compound & case & theory & remark & result \\
\hline
gas-phase dissociation SeH(vinyl) → SeH + C2H3 & - & PBE0-D3(BJ)//ωB97X-D3(BJ) & not checked against measurements & bond dissociation energy at 0 K 3.10 eV \\
initially bare a-HfO$_2$ with 5.0 HBr adsorbed per nm² & removal of one surface atom as HfBr4(g), A = 1.20 nm² per surface cell & rev-vdW-DF2//r²SCAN+rVV10 & not checked against measurements; a rebuilt layer, which a real surface needn't reach; an upper bound; one patch of a glass that a learned potential made & removal energy (at the easiest site found, with any ligands taken from the surface) 3.75 eV \\
ZnO (zinc oxide) & $\mathrm{Mo_{Zn}}$, q = +4 & DFT-r2SCAN & such values missed their lab check, which had only other elements & initial-state Zn 2p binding-energy shift from the perfect crystal (mean over 3 atoms 3.3 Å from the defect's centre) 2.15 eV; initial-state Zn 2p binding-energy shift from the perfect crystal (mean over 6 atoms 3.4 Å from the defect's centre) 1.88 eV; initial-state Zn 2p binding-energy shift from the perfect crystal (one atom 3.5 Å from the defect's centre) 1.95 eV; initial-state Zn 2p binding-energy shift from the perfect crystal (one atom 5.5 Å from the defect's centre) 2.09 eV \\
Al-terminated RuAl(100) slab carrying adsorbed Al(N(CH$_3$)$_2$)F$_2$ & - & rev-vdW-DF2 & - & zero-point energy change on adsorption 0.03 eV; net Bader charge on the adsorbate -0.46 e; work function change on adsorption (one adsorbate per 1.07 nm²) 0.25 eV; highest harmonic wavenumber of the adsorbate 3014 cm-1 \\
InGaZnO$_4$ (amorphous, low density, 5.24 g/cm³) & O atom (bonded to 2 Ga and 1 Zn; 3.87 Å from the defect) at an O vacancy holding one H (charge -1; as H on metal; the missing O was bonded to 2 In and 1 Zn; nearest metals In at 1.6 Å, In at 1.8 Å, Zn at 2.2 Å, Zn at 2.6 Å and In at 3.4 Å) & DFT-r2SCAN & such values missed their lab check; a learned potential made the glass; metals trap two of the electrons, and in HSE06 such forms are almost never as stable as charge +1; the sign means little, as η is near 1 & quadrupole coupling C_Q of ¹⁷O -3.90 MHz; field-gradient asymmetry η 0.95 \\
Pca2₁ Hf$_{0.5}$Zr$_{0.5}$O$_2$ with 3.12% Ba on cation sites, compensated by vacancies on 1.56% of O sites & (111) thin film under -1% biaxial strain, one quasirandom Zr$_{16}$Hf$_{15}$BaO$_{63}$ supercell & r²SCAN+rVV10 & - & effective coordination number of O 3.3; mean bond length of O 2.130 Å \\
oxygen vacancy in TiN(001)/a-Ta$_2$O$_5$/TiN(001) stack (+5.2 O/nm²) & in the a-Ta$_2$O$_5$ dielectric, 4.2 Å from the terminating plane of the electrode at interface 2, first shell of 2 Ta, density per area 8.6×10¹³ cm⁻² & DFT-HSE06 & one site in one model; only metastable here; not checked against measurements & formation energy at the electrode's Fermi level (against O2 molecules) 5.78 eV; scavenging energy to move this site's O into the electrode (negative if favourable) (on an inner site of the electrode's N, which is pushed towards the interface or into it) 6.00 eV; scavenging energy to move this site's O into the electrode (negative if favourable) (in a vacancy of N that the electrode already has) 1.51 eV; energy to move this site's O to the nearer interface (negative if favourable) 3.04 eV \\
a-Ta$_2$O$_5$ slab with 4.7 surface OH per nm² & reaction O-H* + Ru(EtCp)2 → O-Ru(EtCp)* + EtCpH (Ru(EtCp)2 = bis(ethylcyclopentadienyl)ruthenium) at a full inhibitor layer of butanethiol (bound by BuSH + OH* → C4H9S* + H2O; 3.1 per nm²), less one molecule per cell,, surface cell area 1.27 nm², p = 10 Pa & transition-state theory on HSE06-D3(BJ)//r²SCAN+rVV10 & not checked against measurements; no saddle was found; one patch of a glass that a learned potential made; the products lie above the transition state; the slab has a lower form; with estimated vibrations & log10 of the net rate per site in s⁻¹, ignoring competing reactions (150 °C) -10.1; log10 of the net rate per site in s⁻¹, ignoring competing reactions (250 °C) -4.9; log10 of the net rate per site in s⁻¹, ignoring competing reactions (350 °C) -3.2 \\
the gas-phase reaction Co(CF3)(CO)4 → Co(CF3)(CO)3 + CO & - & a collision-limit estimate on ωB97M(2)//PBE0-D3(BJ) & not checked against measurements; a ground state's spin is unsure & log10 of an upper bound on the high-pressure rate constant in s⁻¹ (200 °C) -0.8; log10 of an upper bound on the high-pressure rate constant in s⁻¹ (300 °C) 2.6; log10 of an upper bound on the high-pressure rate constant in s⁻¹ (400 °C) 5.1 \\
reactant-complex minimum on the gas-phase potential energy surface for MoCl$_5$ + Si(NH$_2$)(OSiH$_3$)$_3$ → Mo(NH$_2$)Cl$_4$ + SiCl(OSiH$_3$)$_3$ & doublet; second reactant: a molecular model of an amino group on oxide; surface modeled: silicon oxynitride & ωB97M-V//ωB97X-D3(BJ) & not checked against measurements & enthalpy at 298 K relative to the separated reactants -101.7 kJ/mol \\
a-Al$_2$O$_3$ slab with 7.2 surface OH per nm² & reaction [C2H3O2]* + Mo(C6H6)2 → [C2H3O2]Mo(C6H6)* + C6H6 at a full inhibitor layer of acetic acid (bound by AcOH + OH* → C2H3O2* + H2O; 5.4 per nm²), slab cell with a surface area of 1.11 nm² & optB88-vdW//r²SCAN+rVV10 & not checked against measurements; a structure isn't fully relaxed; from a constrained structure, not a true saddle; one patch of a glass that a learned potential made; the reference layer relaxed to a lower form; the slab has a lower form & transition-state energy (relative to the separated reactants) 0.76 eV \\
gaseous nitrosyl fluoride (FNO) & N atom (bonded to O and F), isolated molecule & PBEsol ΔSCF on r²SCAN+rVV10 geometries & - & core-level N 1s binding energy (from the vacuum level, calibrated to one measured line) 412.87 eV; core-level N 1s binding-energy shift (relative to N bonded to 3 H in gaseous NH3) 7.35 eV \\
gaseous GaH(NMe2) & name: (dimethylamido)hydridogallium & ωB97M-V//ωB97X-D3(BJ) & - & change in the cation's energy on relaxing from the neutral's geometry -1.25 eV; change in the anion's energy on relaxing from the neutral's geometry -0.47 eV \\
gas-phase dissociative electron attachment e⁻ + Ga(NEt2) → Ga + NEt2⁻ & - & PBE0-D3(BJ)//ωB97X-D3(BJ) & not checked against measurements & thermochemical threshold energy at 0 K 2.41 eV \\
amorphous InZnO_x (In/Zn = 5/1) & In atom (with a share of the trapped electrons; neighbours O at 2.16, 2.18, 2.18, 2.27 and 2.30 Å; nearest metal In at 3.08 Å; 2.84 Å from the defect) at interstitial H (charge -1; as a hydroxyl; nearest metals In at 2.7 Å, In at 2.8 Å, In at 2.8 Å, In at 2.8 Å and In at 2.9 Å) & DFT-r2SCAN & a learned potential made the glass; metals trap two of the electrons, and in HSE06 such forms are almost never as stable as charge +1; includes a lasting rearrangement of the glass & gain of s electrons in the atom's sphere (relative to the same atom without the defect) 0.05 \\
Rh(PF$_3$)⁺ formation from gas-phase RhH(PF$_3$) (e⁻ + RhH(PF$_3$) → Rh(PF$_3$)⁺ + H + 2e⁻) & - & ωB97M-V//ωB97X-D3(BJ) & not checked against measurements; unsure, as CCSD(T) disagrees & thermochemical threshold energy at 0 K 10.39 eV \\